DFT results

TaVO5 (010) surface [P21/m, #11], film thickness 7.4 Å; HSE06; calculated direct band gap: 3.197 eV
Fe4Ni (100) surface [C2/m, #12], film thickness 5.7 Å; AM05; electronic DOS in a window of about ±0.2 eV centered on the Fermi energy: 1.093 states/eV per atom; spin polarization around the Fermi energy: -64.16 %; maximum site-projected spin moment: 2.953 Bohr magnetons
Bi4O4TeSe [Cmmm]; PBE (remark: doubtful: it includes the strain energy of another functional's geometry); ΔE_mix vs. I4/mmm Bi2O2Se and I4/mmm Bi2O2Te: 7.272 meV/atom
ordered Ge0.5Si0.5O2 (110) surface [C2221, #20], film thickness 10.0 Å; PBEsol; ionization potential: 8.08 eV
CoAl7 (010) surface [C2/m, #12], film thickness 7.1 Å; EAM (force field); surface energy per unit area: 1.39 J/m²
LiSiNO [Pca21], Ag substituting for Li, 1 in 8; PBE0@PBE; calculated largest eigenvalue gap in the neighborhood of the Fermi level: 6.025 eV; calculated HOMO-LUMO energy gap ΔEHL: 6.025 eV
Si2CGe [Pmm2, #25], B substituting for Si (next to 2 Ge and 2 Si), 1 out of 16; PBEsol; substitutional energy: -0.72 eV
Tl2CO [P3m1], N substituting for O, 1 in 9; PBEsol; electronic DOS in a window of about ±0.4 eV centered on the Fermi energy: 0.201 states/eV per atom
ordered Sn0.5Ge0.5Se2 [P2/m, #10], two-dimensional crystal, 1-layer; PBE+D3(BJ); mean nearest-neighbour distance: 2.611 Å; out-of-plane distance between the outermost atoms: 3.151 Å; lattice parameter a: 3.712 Å; lattice parameter b: 6.441 Å
ordered Ge0.25Si0.75O2 [P2/m, #10]; HSE06@PBE; calculated largest eigenvalue gap in the neighborhood of the Fermi level: 5.524 eV; calculated HOMO-LUMO energy gap ΔEHL: 5.524 eV
NbP [Fdd2], S substituting for P, under +0.75% of biaxial strain in the (110) plane, 25% S; r²SCAN; calculated HOMO-LUMO energy gap ΔEHL: 0.000 eV
chalcopyrite CuInSe2 [I-42d], (110) surface, 6.1 Å film; LDA (remark: doubtful: it includes the strain energy of another functional's geometry); surface energy per unit area: 0.50 J/m²
Ta2WS6, sheet; PBE+SOC; electronic DOS in a window of about ±0.4 eV centered on the Fermi energy: 0.486 states/eV per atom
TaNbO5 [Pm, #6]; r²SCAN; calculated largest eigenvalue gap in the neighborhood of the Fermi level: 2.261 eV; calculated HOMO-LUMO energy gap ΔEHL: 2.261 eV
Na4MnNiCl8 [P2/m, #10]; revPBE; maximum site-projected spin moment: 4.383 Bohr magnetons
ordered Ta0.5Nb0.5C (100) surface [C2/m, #12], film thickness 11.1 Å; r²SCAN; work function φ: 3.53 eV